r²SCAN+rVV10 run on orthorhombic Ba₃AlP₃ (barium aluminum phosphide) (space group Cmce), T = 600 K finished: median free path (heat carriers) = 19 nm, median speed (heat carriers) = 1.9 km/s, median lifetime (heat carriers) = 7.7 ps
r²SCAN + SOC run on monoclinic ordered CuIn₀.₅Al₀.₅SeS (space group C2), hole carriers (remark: The undoped crystal's own electrons and holes change the coefficient by 10 μV/K or more up to 10¹⁸ per cm³ at 900 K, and the second set's often at heavier doping and lower temperature too. Those values hang on the gap, and on giving electrons and holes the same relaxation time. r2SCAN usually makes a gap too narrow. HSE06 gives these bands a gap of 1.71 eV) finished: highest power factor over relaxation time (300 K) = 19 ×10¹⁰ W/(m K² s), highest power factor over relaxation time (600 K) = 45 ×10¹⁰ W/(m K² s), highest power factor over relaxation time (900 K) = 58 ×10¹⁰ W/(m K² s)